BaAg2HfSe2S2 in C2 by DD-r2SCANH+SOC -> calculated band-gap energy 1.90 eV
V3WSi2C2 in P3m1, on the lattice of V3WAl2C2 by DFT (r2SCAN) -> phonon resistivity ρph perpendicular to c at T = 300 K 54.92 μΩ cm, λ 1.255, electronic MFP λe (T = 300 K) 1.527 nm
ordered CaS0.5Te0.5 in R3m by r2SCANh -> calculated band-gap energy 3.29 eV
ordered Mg0.2Zn0.8S0.6Te0.4 in Imm2, +2% [100] uniaxial strain, lateral dimensions fixed by hybrid DFT (HSE06) -> calculated band-gap energy 2.02 eV
Li2CaI4 in Cmmm by hybrid DFT (HSE06) -> calculated band-gap energy 4.92 eV
Mn2W in I4/mmm by r2SCAN+rVV10 -> average volume per atom 13.9 Å^3/atom
Ga3NP2 in I-4m2, -3% [001] uniaxial strain, lateral dimensions fixed by DFT (PBEsol) -> energy relative to the unstrained structure 8.061 meV atom⁻¹, axial stress under uniaxial loading (tensile positive) -4.688 GPa
B2NP in P-4m2 by LAK -> calculated minimum direct band gap 1.131 eV